Simulation summary

Boltzmann equation in the hybrid HSE06 run on In3AlP4 in P-43m, temperature: 300, grain: 2 finished: average lattice thermal conductivity at 300 K from the Boltzmann transport equation (HSE06) = 40.85 W m-1 K-1, κL along the lowest-κ direction at 300 K (HSE06, BTE) = 40.85 W m-1 K-1, ratio of maximum to minimum directional lattice thermal conductivity at 300 K from the Boltzmann transport equation with HSE06 = 1.00, mode-averaged relative phonon linewidth ⟨Γ/ω⟩ (HSE06 + BTE, 300 K) = 0.50 %, off-diagonal share of the lattice thermal conductivity at 300 K in an HSE06 BTE calculation = 0.42 %, direction-averaged κL for 2 nm grains at 300 K from the HSE06 phonon BTE = 0.652 W m-1 K-1
Boltzmann equation in the hybrid HSE06 run on tetragonal lithium calcium silicate in I4̄2m, tetragonal, temperature: 300 finished: average lattice thermal conductivity at 300 K from the Boltzmann transport equation (HSE06) = 6.52 W m-1 K-1, κL along the lowest-κ direction at 300 K (HSE06, BTE) = 4.76 W m-1 K-1, ratio of maximum to minimum directional lattice thermal conductivity at 300 K from the Boltzmann transport equation with HSE06 = 1.55, mode-averaged relative phonon linewidth ⟨Γ/ω⟩ (HSE06 + BTE, 300 K) = 2.10 %, off-diagonal share of the lattice thermal conductivity at 300 K in an HSE06 BTE calculation = 5.78 %